Computed values

We ran PBEsol on GaSb (gallium(III) antimonide) in P6₃/mmc and found that its formation energy is 0.05 eV per atom. Experimentally, GaSb (F-43m) has a formation enthalpy of -41.8 kJ/mol, or -0.217 eV/atom (298 K). When MnRbP₃O₉ in R3 is calculated with PBE+U, the formation energy is -2.66 eV per atom.